{"compound": "Li5Mn9TiO20", "space_group": "P-1", "system": "neutral O vacancy defect, O-rich", "method": "r2SCAN+U", "formation energy E_f [eV]": 2.67}
{"compound": "Rb2CuTaTe4", "space_group": "Fddd", "system": "neutral Cu vacancy defect, Cu-rich", "method": "r2SCAN+rVV10", "formation energy E_f [eV]": 1.03}
{"compound": "double perovskite Sr2ScSbO6", "space_group": "P2_1/c", "system": "neutral Sr vacancy defect, Sr-rich", "method": "r2SCAN+rVV10", "formation energy E_f [eV]": 10.33}
{"compound": "V4SiC3", "space_group": "P6_3/mmc", "system": "neutral C vacancy defect, C-rich", "method": "r2SCAN", "formation energy E_f [eV]": -0.29}
{"compound": "CdAl2Sb2Te", "space_group": "P3m1", "system": "neutral Al vacancy, Al-rich", "method": "r2SCAN+rVV10", "formation energy E_f [eV]": 3.01}
{"compound": "CuHg2AlTe4", "space_group": "I-4", "system": "neutral Cu vacancy defect, Cu-rich", "method": "r2SCAN+rVV10", "formation energy E_f [eV]": 0.22}
{"compound": "Fe2Al3", "space_group": "I4/mmm", "system": "neutral Fe vacancy, Fe-rich", "method": "r2SCAN", "formation energy E_f [eV]": 0.73}
{"compound": "Cu2MgGeTe4", "space_group": "I-42m", "system": "neutral Te vacancy defect, Te-rich", "method": "r2SCAN+rVV10", "formation energy E_f [eV]": 2.15}
{"compound": "Li4GeO4", "space_group": "Cmcm", "system": "neutral O vacancy defect, O-rich", "method": "HSE06", "formation energy E_f [eV]": 4.58}
{"compound": "ThCoC2", "space_group": "Amm2", "system": "neutral C vacancy defect, C-rich", "method": "r2SCAN", "formation energy E_f [eV]": 1.85}
{"compound": "SrZn2As2", "space_group": "P-3m1", "system": "neutral Zn vacancy defect, Zn-rich", "method": "r2SCAN", "formation energy E_f [eV]": 1.67}
{"compound": "Sc3CoC4", "space_group": "Immm", "system": "neutral C vacancy, C-rich", "method": "r2SCAN", "formation energy E_f [eV]": 1.71}